Simulation summary

## monoclinic WMoTe4 (C2/m), uniaxial [001] strain of +0.8%
rev-vdW-DF2 results
largest Mo–ligand distance in the first coordination shell: 2.741 Å
average transverse strain: -0.167 %